1. Sc3Ni6ZnIn2 in Immm: SevenNet-0 (machine-learned potential) ω_max(Γ) of the simulation cell 209.6 cm^-1